Relaxed structures from a DFT study of Cl on C's site at the Si core of the basal 90° Shockley partial in SiC (P63mc)

They can include metastable forms and reference structures, such as a clean host or a free molecule. Learned potentials proposed many of the starting structures, and made any amorphous part.

The defect in the dipole's cell (C447ClSi448, charge +1), relaxed in r2SCAN:
896
Lattice="19.5304 -20.1947 -1.4829 17.7455 20.1947 1.5496 0 0 12.3107" pbc="T T T"
C 7.014 -2.978 -0.083
Si 5.336 -2.251 -0.1
C 19.11 -17.971 -0.017
Si 20.908 -17.346 -0.024
C 20.989 -15.451 -0.003
C 15.697 -15.428 0.004
Si 17.48 -14.803 0.005
Si 22.782 -14.825 0
C 17.504 -12.909 0.02
C 22.818 -12.92 0.024
Si 15.75 -12.271 0.023
Si 21.048 -12.284 0.023
Si 26.391 -12.312 0.045
C 10.428 -10.432 0.028
C 15.738 -10.396 0.037
C 21.054 -10.39 0.039
C 26.4 -10.395 0.049
Si 13.972 -9.769 0.037
Si 19.277 -9.757 0.041
Si 24.622 -9.745 0.046
C 8.65 -7.952 0.006
Si 10.42 -7.349 0.039
C 31.818 -5.322 0.038
Si 6.935 -4.848 -0.032
Si 28.181 -4.574 0.043
C 33.743 -2.815 0.013
C 28.171 -2.596 0.025
Si 31.97 -2.16 0.009
C 13.942 -7.898 0.052
C 19.25 -7.863 0.056
C 24.616 -7.829 0.056
C 29.974 -7.825 0.053
Si 15.7 -7.253 0.059
Si 21.025 -7.229 0.058
Si 26.401 -7.176 0.057
C 10.412 -5.506 0.061
C 15.644 -5.374 0.08
C 20.967 -5.338 0.073
C 26.384 -5.255 0.064
Si 12.139 -4.814 0.082
Si 17.393 -4.725 0.08
Si 22.737 -4.692 0.074
C 12.083 -2.932 0.128
C 17.274 -2.834 0.098
C 22.613 -2.799 0.088
Si 15.479 -2.217 0.114
Si 20.786 -2.186 0.091
Si 26.209 -2.08 0.088
C 15.248 -0.333 0.14
C 20.552 -0.303 0.099
Si 18.753 0.322 0.104
Si 23.996 0.36 0.116
Si 10.321 -2.404 0.155
C 25.766 -0.23 0.164
Si 13.423 0.28 0.191
C 9.896 -0.572 0.451
C 8.31 -0.557 1.102
Si 7.891 -2.388 1.442
C 2.938 -0.318 1.423
Si 4.763 0.295 1.371
C 4.942 2.185 1.435
Si 6.78 2.77 1.44
Si 18.255 -17.337 1.525
C 23.661 -15.47 1.535
C 18.336 -15.442 1.541
Si 20.121 -14.812 1.54
Si 7.765 -7.344 1.539
C 7.781 -5.493 1.522
C 4.441 -2.874 1.452
Si 2.718 -2.213 1.458
Si 34.677 -2.19 1.546
C 34.891 -0.294 1.523
C 29.606 -0.204 1.475
Si 36.692 0.329 1.522
Si 31.396 0.355 1.514
Si 28.102 2.275 1.538
C 31.59 2.262 1.535
Si 33.369 2.867 1.54
C 6.822 4.678 1.495
Si 10.429 10.44 1.544
C 15.802 12.308 1.534
C 21.099 12.286 1.535
Si 17.584 12.932 1.531
Si 22.868 12.894 1.536
Si 12.244 12.972 1.533
C 17.648 14.824 1.513
C 22.91 14.766 1.514
Si 14.103 15.482 1.514
Si 19.437 15.453 1.506
C 19.561 17.349 1.477
Si 17.817 17.994 1.484
Si 14.883 -14.778 1.566
C 14.864 -12.894 1.562
C 20.156 -12.912 1.559
C 25.49 -12.943 1.577
Si 18.392 -12.28 1.562
Si 23.716 -12.292 1.568
Si 13.112 -12.247 1.584
C 13.091 -10.397 1.574
C 18.391 -10.393 1.577
C 23.727 -10.387 1.581
Si 11.316 -9.8 1.571
Si 16.62 -9.76 1.58
Si 21.946 -9.752 1.581
Si 27.292 -9.744 1.591
C 11.301 -7.945 1.576
C 16.588 -7.874 1.595
C 21.928 -7.85 1.595
C 27.297 -7.817 1.595
Si 13.056 -7.292 1.593
Si 18.355 -7.24 1.598
Si 23.709 -7.208 1.597
Si 29.081 -7.169 1.591
C 13.018 -5.423 1.617
C 18.294 -5.354 1.615
C 23.664 -5.31 1.609
C 29.095 -5.235 1.583
Si 9.542 -4.913 1.602
Si 14.753 -4.749 1.623
Si 20.054 -4.712 1.615
Si 30.93 -4.666 1.575
Si 25.446 -4.646 1.609
C 19.929 -2.82 1.63
C 25.343 -2.75 1.625
C 31.007 -2.769 1.557
Si 18.122 -2.2 1.637
Si 23.476 -2.155 1.629
Si 29.212 -2.059 1.552
C 17.908 -0.315 1.648
Si 21.39 0.335 1.639
C 10.508 2.086 1.646
C 15.93 2.202 1.639
C 21.232 2.232 1.62
C 26.312 2.417 1.609
Si 12.3 2.771 1.642
Si 17.69 2.837 1.624
Si 22.968 2.872 1.615
C 12.234 4.673 1.6
C 17.607 4.727 1.6
C 22.913 4.764 1.595
Cl 28.176 4.778 1.564
Si 8.627 5.29 1.56
Si 14.016 5.333 1.597
Si 19.368 5.366 1.594
Si 24.636 5.449 1.589
Si 30.276 5.542 1.559
C 8.637 7.221 1.554
C 13.99 7.24 1.575
C 19.335 7.259 1.576
C 24.636 7.312 1.576
C 29.97 7.33 1.57
Si 12.202 7.865 1.568
Si 17.552 7.881 1.573
Si 22.849 7.903 1.574
Si 28.179 7.917 1.571
C 12.206 9.778 1.551
C 17.549 9.771 1.556
C 22.853 9.771 1.56
Si 15.773 10.407 1.551
Si 21.08 10.402 1.554
Si 26.393 10.387 1.566
C 9.559 -3.085 1.665
C 14.649 -2.859 1.652
Si 12.867 -2.257 1.676
C 23.174 -0.277 1.65
Si 16.098 0.31 1.669
Si 26.529 0.522 1.702
C 12.574 -0.376 1.757
Si 10.703 0.188 1.889
Si 7.494 0.21 2.75
C 5.623 -0.358 2.881
Si 6.935 -4.848 3.046
C 7.014 -2.978 2.994
Si 5.336 -2.251 2.978
C 32.261 -0.269 3.047
Si 2.08 0.321 2.971
C 7.686 2.107 2.969
C 2.246 2.213 2.992
Si 4.061 2.828 2.983
Si 5.934 5.335 3.035
C 20.292 14.808 3.049
Si 22.071 15.426 3.044
Si 16.782 15.464 3.049
C 16.903 17.361 3.028
C 19.112 -17.97 3.061
Si 20.91 -17.346 3.054
C 20.99 -15.45 3.075
C 15.707 -15.429 3.093
Si 17.483 -14.801 3.087
Si 22.783 -14.825 3.078
C 17.506 -12.907 3.099
C 22.818 -12.92 3.101
Si 15.751 -12.27 3.107
Si 21.048 -12.284 3.101
Si 26.391 -12.311 3.123
C 10.428 -10.405 3.108
C 15.739 -10.394 3.115
C 21.054 -10.39 3.117
C 26.4 -10.394 3.127
Si 13.971 -9.769 3.12
Si 19.278 -9.757 3.119
Si 24.622 -9.745 3.123
C 8.648 -7.947 3.084
C 13.942 -7.897 3.13
C 19.251 -7.862 3.134
C 24.617 -7.828 3.134
C 29.975 -7.825 3.13
Si 10.42 -7.35 3.117
Si 15.7 -7.254 3.137
Si 21.025 -7.228 3.136
Si 26.402 -7.174 3.135
C 10.413 -5.506 3.139
C 26.386 -5.254 3.143
C 31.82 -5.324 3.114
Si 28.184 -4.572 3.124
C 33.748 -2.817 3.09
C 28.178 -2.596 3.111
Si 31.978 -2.159 3.088
Si 34.051 0.338 3.061
Si 28.811 0.449 3.112
C 34.214 2.237 3.076
C 29.023 2.356 3.101
Si 9.544 2.695 3.138
Si 30.774 2.905 3.073
C 9.527 4.628 3.117
C 14.93 4.711 3.141
C 20.266 4.738 3.136
C 25.506 4.835 3.145
C 30.835 4.806 3.113
Si 11.318 5.298 3.13
Si 16.702 5.354 3.135
Si 22.013 5.384 3.132
C 11.31 7.221 3.108
C 16.668 7.252 3.115
C 21.99 7.27 3.116
C 27.283 7.343 3.123
Si 9.53 7.868 3.094
Si 14.88 7.873 3.111
Si 20.208 7.886 3.113
Si 25.484 7.941 3.117
C 9.537 9.79 3.083
C 14.881 9.771 3.093
C 20.205 9.769 3.096
C 25.507 9.784 3.108
Si 13.104 10.416 3.088
Si 18.433 10.405 3.091
Si 23.726 10.397 3.098
C 13.129 12.325 3.073
C 18.458 12.3 3.073
C 23.738 12.264 3.08
Si 14.921 12.943 3.07
Si 20.232 12.922 3.071
C 14.981 14.838 3.055
C 15.644 -5.373 3.157
C 20.967 -5.338 3.151
Si 12.14 -4.814 3.16
Si 17.393 -4.725 3.158
Si 22.738 -4.691 3.152
C 12.083 -2.932 3.205
C 17.274 -2.834 3.176
C 22.615 -2.798 3.168
Si 10.32 -2.404 3.232
Si 15.479 -2.217 3.192
Si 20.788 -2.186 3.17
Si 26.213 -2.075 3.163
C 15.248 -0.333 3.218
C 20.558 -0.303 3.182
C 25.786 -0.231 3.23
Si 18.756 0.322 3.184
Si 24.01 0.357 3.192
C 13.24 2.172 3.193
C 18.593 2.216 3.166
C 23.836 2.261 3.163
Si 15.012 2.819 3.174
Si 20.342 2.849 3.158
Si 25.533 2.954 3.174
Si 13.423 0.28 3.268
Si 27.128 5.568 3.398
C 9.896 -0.572 3.528
C 8.31 -0.557 4.179
Si 4.763 0.295 4.449
C 4.441 -2.874 4.529
Si 7.891 -2.388 4.52
Si 2.718 -2.213 4.536
C 2.937 -0.318 4.5
C 4.942 2.185 4.513
Si 6.78 2.77 4.518
C 18.017 19.891 4.54
Si 18.257 -17.336 4.604
C 23.661 -15.47 4.613
C 18.338 -15.441 4.62
Si 14.846 -14.776 4.628
Si 20.121 -14.811 4.619
C 14.862 -12.892 4.638
C 20.156 -12.912 4.637
Si 13.103 -12.265 4.647
Si 18.393 -12.28 4.641
Si 23.717 -12.292 4.645
Si 7.764 -7.343 4.617
C 7.78 -5.492 4.6
C 31.022 -2.775 4.636
Si 34.681 -2.19 4.624
Si 29.234 -2.061 4.638
C 34.899 -0.294 4.602
C 29.729 -0.228 4.584
Si 36.697 0.33 4.6
Si 31.463 0.366 4.597
C 31.6 2.273 4.613
Si 33.374 2.871 4.62
Si 28.157 2.982 4.631
C 6.822 4.678 4.573
Si 8.627 5.29 4.638
C 8.637 7.221 4.632
C 29.955 7.328 4.649
Si 12.202 7.866 4.645
C 12.206 9.778 4.628
C 17.549 9.771 4.633
C 22.853 9.77 4.639
Si 10.429 10.44 4.621
Si 15.773 10.407 4.629
Si 21.081 10.402 4.633
Si 26.393 10.392 4.649
C 15.801 12.308 4.612
C 21.1 12.285 4.613
Si 17.584 12.932 4.609
Si 22.868 12.893 4.615
Si 12.244 12.971 4.61
C 17.648 14.823 4.59
C 22.91 14.766 4.591
Si 14.105 15.481 4.592
Si 19.437 15.453 4.584
C 19.561 17.349 4.555
Si 17.817 17.994 4.561
C 25.49 -12.943 4.654
C 13.09 -10.403 4.651
C 18.391 -10.393 4.655
C 23.727 -10.387 4.659
Si 11.318 -9.795 4.652
Si 16.62 -9.76 4.658
Si 21.946 -9.752 4.659
Si 27.293 -9.744 4.669
C 11.303 -7.941 4.656
C 16.589 -7.873 4.673
C 21.929 -7.849 4.672
C 27.298 -7.817 4.672
Si 13.056 -7.29 4.671
Si 18.355 -7.24 4.676
Si 23.71 -7.207 4.675
Si 29.082 -7.169 4.669
C 13.019 -5.421 4.695
C 18.294 -5.354 4.693
C 23.666 -5.309 4.687
C 29.099 -5.236 4.662
Si 9.542 -4.913 4.679
Si 14.753 -4.748 4.701
Si 20.054 -4.712 4.693
Si 30.935 -4.669 4.653
Si 25.448 -4.642 4.688
C 9.558 -3.085 4.743
C 14.649 -2.858 4.729
C 19.929 -2.821 4.708
C 25.35 -2.746 4.705
Si 18.122 -2.201 4.715
Si 23.486 -2.156 4.708
C 17.909 -0.316 4.727
C 23.2 -0.279 4.733
Si 16.098 0.309 4.747
Si 21.405 0.334 4.72
C 10.507 2.086 4.724
C 15.93 2.202 4.717
C 21.231 2.229 4.701
C 26.426 2.382 4.681
Si 12.3 2.771 4.72
Si 17.69 2.837 4.702
Si 22.966 2.866 4.701
C 12.234 4.673 4.677
C 17.607 4.727 4.677
C 22.897 4.758 4.678
C 28.187 4.857 4.665
Si 14.016 5.333 4.674
Si 19.367 5.366 4.672
Si 24.614 5.435 4.701
Si 29.96 5.464 4.652
C 13.989 7.24 4.652
C 19.334 7.259 4.654
C 24.632 7.305 4.659
Si 17.551 7.881 4.651
Si 22.851 7.902 4.655
Si 28.192 7.949 4.675
Si 12.867 -2.257 4.753
C 12.573 -0.376 4.835
Si 26.698 0.506 4.76
Si 10.703 0.188 4.967
Si 7.493 0.21 5.827
C 5.623 -0.358 5.959
Si 2.081 0.321 6.049
Si 28.852 0.521 6.044
C 7.686 2.107 6.047
C 19.113 -17.971 6.14
Si 20.91 -17.346 6.132
Si 6.935 -4.848 6.124
C 7.014 -2.977 6.072
Si 5.336 -2.251 6.056
C 32.292 -0.269 6.135
Si 34.068 0.34 6.147
C 2.247 2.213 6.07
Si 4.061 2.828 6.06
Si 5.934 5.335 6.113
Si 14.921 12.942 6.148
Si 20.232 12.921 6.148
C 14.982 14.837 6.133
C 20.292 14.808 6.127
Si 22.071 15.425 6.122
Si 16.783 15.463 6.127
C 16.906 17.361 6.105
C 20.991 -15.451 6.153
C 15.696 -15.425 6.16
Si 17.474 -14.801 6.16
Si 22.783 -14.825 6.156
C 17.504 -12.907 6.176
C 22.818 -12.92 6.179
Si 15.747 -12.272 6.178
Si 21.048 -12.284 6.179
Si 26.391 -12.311 6.2
C 10.429 -10.413 6.183
C 15.739 -10.395 6.193
C 21.055 -10.389 6.194
C 26.4 -10.394 6.205
Si 13.97 -9.772 6.193
Si 19.278 -9.757 6.197
Si 24.622 -9.744 6.201
C 8.648 -7.949 6.161
C 13.942 -7.898 6.208
C 19.251 -7.862 6.212
C 24.617 -7.828 6.211
C 29.975 -7.825 6.208
Si 10.42 -7.349 6.194
Si 15.699 -7.254 6.214
Si 21.025 -7.228 6.214
Si 26.402 -7.174 6.213
C 10.412 -5.505 6.217
C 15.644 -5.374 6.235
C 20.968 -5.338 6.228
C 26.387 -5.254 6.22
C 31.821 -5.323 6.195
Si 12.139 -4.814 6.237
Si 17.393 -4.725 6.236
Si 22.739 -4.691 6.229
Si 28.186 -4.573 6.2
C 22.617 -2.799 6.245
C 33.753 -2.818 6.169
C 28.181 -2.601 6.183
Si 20.79 -2.188 6.247
Si 31.987 -2.156 6.166
Si 26.224 -2.066 6.242
C 18.593 2.215 6.244
C 34.219 2.237 6.156
C 23.859 2.256 6.233
C 29.021 2.398 6.15
Si 9.543 2.695 6.215
Si 20.342 2.848 6.236
Si 25.566 2.942 6.225
Si 30.776 2.933 6.154
C 9.527 4.628 6.194
C 14.93 4.711 6.218
C 20.262 4.737 6.215
C 25.54 4.824 6.208
C 30.821 4.818 6.17
Si 11.318 5.298 6.207
Si 16.701 5.354 6.212
Si 22.008 5.382 6.215
Si 27.291 5.462 6.221
C 11.31 7.221 6.186
C 16.667 7.252 6.192
C 21.988 7.269 6.194
C 27.292 7.325 6.19
Si 9.53 7.868 6.171
Si 14.88 7.873 6.189
Si 20.208 7.886 6.191
Si 25.511 7.921 6.196
C 9.537 9.79 6.16
C 14.881 9.772 6.171
C 20.205 9.769 6.174
C 25.51 9.776 6.184
Si 13.104 10.416 6.165
Si 18.433 10.405 6.169
Si 23.732 10.392 6.176
C 13.129 12.326 6.152
C 18.458 12.299 6.151
C 23.739 12.261 6.157
C 12.083 -2.932 6.283
C 17.273 -2.835 6.254
Si 10.32 -2.404 6.31
Si 15.479 -2.217 6.269
C 15.248 -0.333 6.295
C 20.563 -0.304 6.257
C 25.842 -0.219 6.307
Si 13.422 0.28 6.346
Si 18.759 0.321 6.261
Si 24.05 0.355 6.271
C 13.239 2.171 6.271
Si 15.011 2.819 6.251
C 9.896 -0.572 6.606
C 8.31 -0.557 7.257
Si 4.763 0.295 7.527
C 4.442 -2.874 7.607
Si 7.891 -2.388 7.598
Si 2.718 -2.213 7.614
C 2.937 -0.318 7.579
C 29.681 -0.197 7.591
C 4.942 2.185 7.591
Si 6.78 2.77 7.596
C 19.562 17.349 7.633
Si 17.819 17.994 7.639
C 18.018 19.891 7.62
Si 18.255 -17.337 7.68
C 23.661 -15.47 7.691
C 18.337 -15.442 7.693
Si 14.843 -14.778 7.696
Si 20.12 -14.811 7.695
C 14.861 -12.894 7.714
C 20.156 -12.912 7.714
C 25.49 -12.943 7.732
Si 13.102 -12.266 7.709
Si 18.392 -12.28 7.716
Si 23.717 -12.292 7.723
C 13.089 -10.404 7.728
C 18.391 -10.393 7.732
C 23.727 -10.387 7.736
Si 11.318 -9.796 7.721
Si 16.62 -9.76 7.733
Si 21.946 -9.752 7.736
Si 27.293 -9.744 7.746
C 11.303 -7.941 7.733
C 27.298 -7.817 7.75
Si 7.764 -7.344 7.693
Si 13.056 -7.29 7.747
Si 29.082 -7.169 7.746
C 7.78 -5.492 7.677
C 29.098 -5.237 7.738
Si 30.932 -4.663 7.73
C 31.014 -2.764 7.711
Si 34.683 -2.19 7.703
Si 29.224 -2.048 7.695
C 34.906 -0.295 7.687
Si 36.7 0.329 7.681
Si 31.445 0.373 7.653
C 31.597 2.275 7.69
Si 33.371 2.876 7.694
Si 28.169 2.996 7.698
C 6.822 4.678 7.651
C 22.91 4.76 7.749
C 28.19 4.857 7.715
Si 8.627 5.29 7.715
Si 19.364 5.366 7.749
Si 24.647 5.426 7.741
Si 29.959 5.449 7.713
C 8.637 7.221 7.709
C 13.99 7.24 7.73
C 19.333 7.259 7.731
C 24.637 7.299 7.731
C 29.955 7.32 7.726
Si 12.202 7.865 7.723
Si 17.551 7.881 7.728
Si 22.858 7.898 7.729
Si 28.184 7.929 7.727
C 12.206 9.778 7.706
C 17.549 9.771 7.711
C 22.854 9.768 7.716
Si 10.43 10.44 7.699
Si 15.773 10.407 7.707
Si 21.083 10.4 7.71
Si 26.396 10.388 7.722
C 15.802 12.308 7.69
C 21.1 12.285 7.691
Si 17.584 12.932 7.686
Si 22.869 12.892 7.691
Si 12.245 12.972 7.689
C 17.649 14.823 7.668
C 22.91 14.765 7.669
Si 14.107 15.48 7.67
Si 19.437 15.453 7.661
C 16.589 -7.874 7.75
C 21.929 -7.849 7.75
Si 18.355 -7.24 7.753
Si 23.71 -7.207 7.752
C 13.019 -5.422 7.772
C 18.294 -5.354 7.77
C 23.666 -5.309 7.764
Si 9.542 -4.913 7.757
Si 14.753 -4.748 7.778
Si 20.054 -4.713 7.77
Si 25.448 -4.642 7.764
C 9.558 -3.085 7.821
C 14.649 -2.858 7.807
C 19.929 -2.821 7.784
C 25.351 -2.744 7.781
Si 12.867 -2.257 7.831
Si 18.122 -2.201 7.792
Si 23.487 -2.156 7.783
C 17.908 -0.317 7.802
C 23.208 -0.278 7.806
Si 16.098 0.309 7.823
Si 21.41 0.335 7.794
C 10.507 2.086 7.801
C 15.928 2.202 7.794
C 21.238 2.229 7.774
C 26.431 2.383 7.765
Si 12.3 2.771 7.797
Si 17.689 2.837 7.779
Si 22.976 2.868 7.767
C 12.234 4.673 7.755
C 17.604 4.726 7.755
Si 14.016 5.333 7.752
C 12.573 -0.376 7.912
Si 26.651 0.519 7.902
Si 10.703 0.188 8.044
Si 7.494 0.21 8.905
C 5.623 -0.358 9.037
Si 5.336 -2.251 9.133
Si 2.081 0.321 9.129
Si 28.83 0.522 9.07
C 7.686 2.107 9.125
C 2.247 2.213 9.149
Si 4.061 2.828 9.139
C 19.11 -17.971 9.217
Si 20.908 -17.346 9.21
C 20.989 -15.451 9.23
C 15.703 -15.431 9.226
Si 17.48 -14.802 9.233
Si 22.782 -14.825 9.234
Si 15.749 -12.271 9.249
C 8.648 -7.948 9.238
Si 6.935 -4.848 9.201
C 7.014 -2.978 9.15
C 33.748 -2.816 9.246
Si 31.979 -2.156 9.241
C 32.264 -0.267 9.203
Si 34.053 0.34 9.22
C 34.215 2.236 9.231
C 29.01 2.388 9.228
Si 30.77 2.928 9.232
Si 5.934 5.335 9.191
Si 27.291 5.46 9.221
Si 9.531 7.868 9.249
C 9.537 9.79 9.238
C 14.881 9.772 9.248
Si 13.104 10.416 9.243
Si 18.433 10.405 9.246
C 13.129 12.326 9.23
C 18.458 12.299 9.228
C 23.739 12.261 9.235
Si 14.921 12.943 9.226
Si 20.232 12.921 9.225
C 14.982 14.837 9.211
C 20.292 14.808 9.205
Si 22.071 15.425 9.199
Si 16.783 15.463 9.205
C 16.907 17.36 9.184
C 17.505 -12.908 9.252
C 22.818 -12.92 9.257
Si 21.048 -12.284 9.256
Si 26.391 -12.312 9.278
C 10.428 -10.407 9.259
C 15.738 -10.395 9.27
C 21.054 -10.39 9.272
C 26.4 -10.395 9.282
Si 13.971 -9.769 9.265
Si 19.278 -9.757 9.274
Si 24.622 -9.745 9.279
C 13.941 -7.897 9.285
C 19.251 -7.863 9.289
C 24.617 -7.829 9.289
C 29.975 -7.825 9.286
Si 10.42 -7.35 9.271
Si 15.7 -7.254 9.292
Si 21.025 -7.229 9.291
Si 26.402 -7.175 9.29
C 10.413 -5.506 9.295
C 15.644 -5.374 9.313
C 20.967 -5.338 9.306
C 26.385 -5.255 9.297
C 31.819 -5.321 9.271
Si 12.139 -4.814 9.315
Si 17.393 -4.725 9.313
Si 22.738 -4.692 9.306
Si 28.183 -4.574 9.273
C 17.273 -2.835 9.331
C 22.615 -2.799 9.319
C 28.174 -2.602 9.252
Si 15.479 -2.217 9.347
Si 20.788 -2.188 9.322
Si 26.218 -2.073 9.323
C 20.559 -0.304 9.329
Si 18.757 0.321 9.335
C 13.239 2.171 9.348
C 18.592 2.215 9.319
C 23.854 2.259 9.31
Si 9.543 2.695 9.293
Si 15.011 2.819 9.329
Si 20.341 2.848 9.308
Si 25.56 2.95 9.296
C 9.527 4.628 9.272
C 14.93 4.71 9.297
C 20.262 4.738 9.289
C 25.539 4.827 9.278
C 30.816 4.813 9.251
Si 11.318 5.298 9.285
Si 16.701 5.354 9.29
Si 22.008 5.382 9.279
C 11.31 7.221 9.264
C 16.667 7.252 9.27
C 21.988 7.269 9.268
C 27.293 7.323 9.262
Si 14.88 7.873 9.266
Si 20.209 7.886 9.266
Si 25.511 7.919 9.262
C 20.205 9.769 9.251
C 25.51 9.775 9.26
Si 23.732 10.392 9.251
C 12.083 -2.932 9.361
Si 10.32 -2.404 9.388
C 15.248 -0.333 9.372
C 25.812 -0.221 9.413
Si 13.422 0.28 9.423
Si 24.029 0.358 9.356
C 9.896 -0.572 9.684
C 8.31 -0.557 10.334
C 29.644 -0.216 10.642
Si 4.764 0.295 10.605
C 4.442 -2.874 10.685
Si 7.891 -2.388 10.675
Si 2.718 -2.213 10.692
C 2.938 -0.318 10.657
Si 31.42 0.366 10.727
C 4.942 2.185 10.668
Si 6.78 2.77 10.673
C 6.822 4.678 10.728
C 17.649 14.823 10.747
C 22.91 14.765 10.746
Si 14.105 15.481 10.747
Si 19.437 15.453 10.739
C 19.562 17.349 10.711
Si 17.818 17.994 10.718
C 18.018 19.891 10.701
Si 18.253 -17.338 10.758
C 23.66 -15.47 10.768
C 18.334 -15.443 10.772
Si 14.882 -14.78 10.76
Si 20.12 -14.812 10.773
C 14.863 -12.896 10.79
C 20.155 -12.913 10.792
C 25.49 -12.943 10.81
Si 18.392 -12.281 10.794
Si 23.716 -12.292 10.801
Si 13.111 -12.247 10.772
C 13.091 -10.398 10.805
C 18.391 -10.393 10.81
C 23.727 -10.388 10.814
Si 11.316 -9.8 10.801
Si 16.62 -9.76 10.811
Si 21.946 -9.752 10.814
Si 27.293 -9.745 10.824
C 11.301 -7.946 10.813
C 16.588 -7.874 10.828
C 21.928 -7.85 10.828
C 27.297 -7.817 10.828
Si 7.765 -7.344 10.771
Si 13.056 -7.292 10.826
Si 18.355 -7.24 10.831
Si 23.709 -7.208 10.83
Si 29.081 -7.169 10.824
C 7.781 -5.493 10.755
C 13.018 -5.423 10.85
C 18.294 -5.354 10.848
C 23.664 -5.31 10.842
C 29.095 -5.235 10.816
Si 9.542 -4.913 10.834
Si 20.054 -4.712 10.848
Si 30.93 -4.666 10.808
Si 25.446 -4.646 10.841
C 31.009 -2.769 10.787
Si 34.676 -2.19 10.781
Si 29.215 -2.064 10.764
C 34.89 -0.294 10.763
Si 36.692 0.33 10.758
C 21.228 2.229 10.849
C 31.591 2.27 10.767
C 26.415 2.385 10.846
Si 22.961 2.868 10.838
Si 33.369 2.868 10.769
Si 28.153 2.973 10.772
C 12.234 4.673 10.833
C 17.607 4.727 10.833
C 22.896 4.759 10.822
C 28.184 4.849 10.766
Si 8.627 5.29 10.793
Si 14.016 5.333 10.83
Si 19.367 5.366 10.826
Si 24.614 5.436 10.786
Si 29.958 5.459 10.777
C 8.637 7.221 10.787
C 13.99 7.24 10.808
C 19.334 7.259 10.809
C 24.633 7.305 10.804
C 29.954 7.324 10.802
Si 12.202 7.865 10.801
Si 17.551 7.881 10.806
Si 22.851 7.902 10.803
Si 28.191 7.946 10.78
C 12.206 9.778 10.784
C 17.549 9.771 10.789
C 22.853 9.77 10.793
Si 10.43 10.44 10.777
Si 15.773 10.407 10.784
Si 21.081 10.402 10.787
Si 26.393 10.391 10.794
C 15.802 12.308 10.768
C 21.1 12.285 10.768
Si 17.584 12.932 10.764
Si 22.869 12.892 10.768
Si 12.244 12.972 10.766
Si 14.753 -4.749 10.856
C 9.559 -3.085 10.898
C 14.649 -2.859 10.885
C 19.929 -2.82 10.861
C 25.345 -2.748 10.858
Si 12.867 -2.257 10.909
Si 18.121 -2.2 10.869
Si 23.477 -2.158 10.861
C 17.908 -0.316 10.879
C 23.183 -0.28 10.882
Si 16.097 0.309 10.9
Si 21.393 0.333 10.869
C 10.507 2.086 10.879
C 15.929 2.202 10.871
Si 12.3 2.771 10.875
Si 17.69 2.837 10.856
C 12.574 -0.376 10.99
Si 26.61 0.513 10.992
Si 10.703 0.188 11.122
Si 7.494 0.21 11.983
C 5.624 -0.358 12.114
Si 28.797 0.467 12.149
Si 27.132 5.558 12.054
Si 2.08 0.321 12.205
C 7.686 2.107 12.202
C 2.246 2.213 12.226
Si 4.061 2.828 12.216
C 32.234 -0.269 12.284
Si 34.037 0.339 12.299
C 34.21 2.236 12.309
C 29.021 2.35 12.274
Si 30.774 2.904 12.314
C 9.527 4.628 12.35
C 25.508 4.835 12.347
C 30.831 4.803 12.312
Si 5.934 5.335 12.269
C 11.309 7.221 12.341
C 16.668 7.252 12.348
C 21.99 7.27 12.347
C 27.285 7.336 12.329
Si 9.53 7.868 12.327
Si 14.88 7.873 12.344
Si 20.208 7.886 12.345
Si 25.486 7.938 12.342
C 9.537 9.79 12.316
C 14.881 9.772 12.326
C 20.205 9.769 12.329
C 25.508 9.782 12.337
Si 13.104 10.416 12.321
Si 18.433 10.405 12.324
Si 23.727 10.396 12.329
C 13.129 12.326 12.307
C 18.458 12.299 12.306
C 23.739 12.263 12.313
Si 14.921 12.943 12.304
Si 20.232 12.921 12.303
C 14.981 14.839 12.289
C 20.292 14.808 12.282
Si 22.071 15.426 12.277
Si 16.782 15.464 12.282
C 16.903 17.362 12.262
C 13.24 2.171 12.426
C 18.592 2.216 12.398
C 23.832 2.263 12.379
Si 9.544 2.695 12.371
Si 15.012 2.819 12.407
Si 20.341 2.849 12.388
Si 25.526 2.959 12.358
C 14.93 4.711 12.374
C 20.265 4.738 12.369
Si 11.318 5.298 12.363
Si 16.702 5.354 12.368
Si 22.012 5.384 12.363
C 18.016 19.891 13.775
